Simulation summary

Q: What does r²SCAN-D4//ωB97X-D3(BJ) give for the reaction AcOH(g) + e⁻ → CH3CO⁻(g) + OH(g) (parent molecule: acetic acid) (remark: not checked against measurements)?
A: The E_th (thermochemical, 0 K) is 4.26 eV.

Task: estimate the CCSD(T)//ωB97X-D3(BJ) result for the gas-phase dissociative ionization e⁻ + Hf(NH3) → Hf⁺ + NH3 + 2 e⁻ (remark: not checked against measurements; an atom's spin-orbit lowering may be too small).
Answer: E_th (thermochemical, 0 K) 7.00 eV

Task: estimate the PBE0-D3(BJ)//ωB97X-D3(BJ) result for the reaction GaFI2(g) + e⁻ → GaFI⁺(g) + I(g) + 2e⁻ (remark: not checked against measurements).
Answer: E_th (thermochemical, 0 K) 10.98 eV

Q: What does CCSD(T)//ωB97X-D3(BJ) give for dissociative electron attachment to gas-phase GaBr3 yielding GaBr2⁻ + Br (remark: not checked against measurements)?
A: The E_th (thermochemical, 0 K) is 0.35 eV.

Task: estimate the r²SCAN-D4//ωB97X-D3(BJ) result for dissociative electron attachment to gas-phase Sn(SH) giving Sn⁻ + SH (remark: not checked against measurements).
Answer: E_th (thermochemical, 0 K) 1.69 eV

Task: estimate the B2GP-PLYP-D3(BJ)//ωB97X-D3(BJ) result for H⁻ formation from gaseous SnH2(CF3) by electron-induced ion-pair dissociation, leaving SnH(CF3)⁺ (remark: not checked against measurements).
Answer: E_th (thermochemical, 0 K) 10.28 eV

Task: estimate the PBE0-D3(BJ)//ωB97X-D3(BJ) result for the gas-phase dissociative ionization e⁻ + GaHFCl → GaFCl⁺ + H + 2 e⁻ (remark: not checked against measurements).
Answer: E_th (thermochemical, 0 K) 11.86 eV

Q: What does r²SCAN-D4//ωB97X-D3(BJ) give for dissociative electron attachment to gas-phase InCl3(AsH3) yielding InCl2(AsH3)⁻ + Cl (remark: not checked against measurements)?
A: The E_th (thermochemical, 0 K) is 0.81 eV.

Task: estimate the B2GP-PLYP-D3(BJ)//ωB97X-D3(BJ) result for the gas-phase dissociative electron attachment e⁻ + Ru(EtCp)Me(CO)2 → RuMe(CO)2⁻ + EtCp (remark: not checked against measurements).
Answer: E_th (thermochemical, 0 K) 2.26 eV

Q: What does CCSD(T)//ωB97X-D3(BJ) give for the gas-phase dissociative electron attachment e⁻ + ZnMe(vinyl) → ZnMe⁻ + C2H3 (remark: not checked against measurements)?
A: The E_th (thermochemical, 0 K) is 2.74 eV.

Task: estimate the B2GP-PLYP-D3(BJ)//ωB97X-D3(BJ) result for the gas-phase dissociative ionization e⁻ + InBr3(py) → InBr3⁺ + pyridine + 2 e⁻ (py: pyridine) (remark: not checked against measurements).
Answer: E_th (thermochemical, 0 K) 11.56 eV

Task: estimate the PBE0-D3(BJ)//ωB97X-D3(BJ) result for the gas-phase ion-pair formation e⁻ + GaMe2(NiPr2) → GaMe2⁻ + NiPr2⁺ (rearranged) + e⁻ (remark: not checked against measurements).
Answer: E_th (thermochemical, 0 K) 7.47 eV

Task: estimate the PBE0-D3(BJ)//ωB97X-D3(BJ) result for dissociative electron attachment to gas-phase IrHCl3 yielding IrHCl2⁻ + Cl (remark: not checked against measurements).
Answer: E_th (thermochemical, 0 K) -0.36 eV

Task: estimate the B2GP-PLYP-D3(BJ)//ωB97X-D3(BJ) result for the gas-phase dissociative ionization e⁻ + VO(OiPr)2 → VO(OiPr) + OiPr⁺ (rearranged) + 2 e⁻ (remark: not checked against measurements).
Answer: E_th (thermochemical, 0 K) 10.28 eV

Q: What does r²SCAN-D4//ωB97X-D3(BJ) give for Cl⁻ formation from gaseous CHF2Cl by electron-induced ion-pair dissociation, leaving CHF2⁺ (remark: not checked against measurements)?
A: The E_th (thermochemical, 0 K) is 8.81 eV.

Task: estimate the r²SCAN-D4//ωB97X-D3(BJ) result for the gas-phase dissociative ionization e⁻ + SiFI3 → SiI3 + F⁺ + 2 e⁻ (remark: not checked against measurements).
Answer: E_th (thermochemical, 0 K) 23.50 eV